Calculated properties

r2SCAN meta-GGA gives triclinic CuZnW₂O₈ in #1 (at 300 kelvin) a median free path (heat carriers) of 24 nm, a median speed (heat carriers) of 2.5 km/s and a median lifetime (heat carriers) of 8.5 ps.

r2SCAN meta-GGA predicts that orthorhombic CuPdO₂ in #53 (at 600 kelvin) has a median free path (heat carriers) of 69 nm, a median speed (heat carriers) of 3.1 km/s and a median lifetime (heat carriers) of 21 ps.

r2SCAN+rVV10 predicts that berndtite (stannic sulfide) in #164 (at 600 kelvin) has a median free path (heat carriers) of 29 nm, a median speed (heat carriers) of 3.1 km/s and a median lifetime (heat carriers) of 7.8 ps.

r2SCAN+rVV10 gives rhombohedral CdGa₄Sb₄Se in #160 (at 600 kelvin) a median free path (heat carriers) of 45 nm, a median speed (heat carriers) of 2.0 km/s and a median lifetime (heat carriers) of 22 ps.

r2SCAN+rVV10 gives monoclinic Ba₂VSe₄ in #11 (at 600 kelvin) a median free path (heat carriers) of 5.6 nm, a median speed (heat carriers) of 1.7 km/s and a median lifetime (heat carriers) of 3.0 ps.

r2SCAN meta-GGA gives Ca2Zn2P3 in C2/m (at 600 K) a median free path (heat carriers) of 15 nm, a median speed (heat carriers) of 3.0 km/s and a median lifetime (heat carriers) of 4.4 ps.

r2SCAN+U gives orthorhombic ZnNi₄O₅ in #71 (at 600 kelvin) a median free path (heat carriers) of 93 nm, a median speed (heat carriers) of 3.6 km/s and a median lifetime (heat carriers) of 16 ps.

r2SCAN meta-GGA gives MgGaF5 in P212121 (at 300 K) a median free path (heat carriers) of 24 nm, a median speed (heat carriers) of 2.9 km/s and a median lifetime (heat carriers) of 6.2 ps.

r2SCAN+rVV10 gives Ba4As2Se in Fd-3m (at 300 K) a median free path (heat carriers) of 18 nm, a median speed (heat carriers) of 1.4 km/s and a median lifetime (heat carriers) of 13 ps.

r2SCAN+U gives BaFe2(P2O7)F2 in Pmmn (at 300 K) a median free path (heat carriers) of 13 nm, a median speed (heat carriers) of 2.4 km/s and a median lifetime (heat carriers) of 4.2 ps.

r2SCAN meta-GGA gives cubic Ti₄ON₃ in #221 (at 300 kelvin) a median free path (heat carriers) of 220 nm, a median speed (heat carriers) of 4.7 km/s and a median lifetime (heat carriers) of 39 ps.

r2SCAN+U predicts that FeV2O6 in C2/m (at 300 K) has a median free path (heat carriers) of 6.8 nm, a median speed (heat carriers) of 3.3 km/s and a median lifetime (heat carriers) of 2.4 ps.

r2SCAN+rVV10 gives trigonal InGeAsS in #156 (at 300 kelvin) a median free path (heat carriers) of 70 nm, a median speed (heat carriers) of 2.0 km/s and a median lifetime (heat carriers) of 33 ps.

r2SCAN meta-GGA predicts that monoclinic rubidium hexatitanate in #12 (at 300 kelvin) has a median free path (heat carriers) of 18 nm, a median speed (heat carriers) of 3.2 km/s and a median lifetime (heat carriers) of 6.3 ps.

r2SCAN+rVV10 predicts that orthorhombic antimony selenide iodide in #62 (at 300 kelvin) has a median free path (heat carriers) of 13 nm, a median speed (heat carriers) of 1.4 km/s and a median lifetime (heat carriers) of 9.1 ps.

r2SCAN+rVV10 predicts that rhombohedral Pt₂Te₃ in #166 (at 600 kelvin) has a median free path (heat carriers) of 22 nm, a median speed (heat carriers) of 1.6 km/s and a median lifetime (heat carriers) of 11 ps.

r2SCAN meta-GGA gives cubic Ba₂InSbO₆ in #225 (at 600 kelvin) a median free path (heat carriers) of 3.9 nm, a median speed (heat carriers) of 3.0 km/s and a median lifetime (heat carriers) of 1.9 ps.

r2SCAN meta-GGA gives CeNF in P4/nmm (at 600 K) a median free path (heat carriers) of 2.6 nm, a median speed (heat carriers) of 3.1 km/s and a median lifetime (heat carriers) of 1.2 ps.

r2SCAN meta-GGA gives Sr2(CN2)Cl2 in C2/m (at 300 K) a median free path (heat carriers) of 21 nm, a median speed (heat carriers) of 2.3 km/s and a median lifetime (heat carriers) of 7.8 ps.

r2SCAN+rVV10 gives tetragonal DyAgTe₂ in #113 (at 300 kelvin) a median free path (heat carriers) of 31 nm, a median speed (heat carriers) of 1.6 km/s and a median lifetime (heat carriers) of 18 ps.

r2SCAN+rVV10 gives orthorhombic ordered Mg₀.₅Cd₀.₅Te in #31 (at 300 kelvin) a median free path (heat carriers) of 93 nm, a median speed (heat carriers) of 1.5 km/s and a median lifetime (heat carriers) of 66 ps.

r2SCAN meta-GGA predicts that hcp Re in P63/mmc (at 600 K) has a median free path (heat carriers) of 28 nm, a median speed (heat carriers) of 2.2 km/s and a median lifetime (heat carriers) of 13 ps.

r2SCAN meta-GGA gives FeRh2Se4 in C2/m (at 300 K) a median free path (heat carriers) of 13 nm, a median speed (heat carriers) of 2.3 km/s and a median lifetime (heat carriers) of 5.6 ps.

r2SCAN meta-GGA predicts that hexagonal molybdenum mononitride in #194 (at 600 kelvin) has a median free path (heat carriers) of 13 nm, a median speed (heat carriers) of 3.4 km/s and a median lifetime (heat carriers) of 4.0 ps.